Computed values

formula	space group	case	theory	remark	density of states within about 0.2 eV of the Fermi level [states/eV per atom]
Ni2HgSi	-	film with its surfaces parallel to the (110) planes, thickness: approx. 8 Å, indexing: ordered cell, substitution: Mg for outermost Hg	DFT-PBE	doubtful	0.416
HfNi3(0001) surface	R-3m	film thickness 6.3 Å	DFT-PBEsol	-	0.875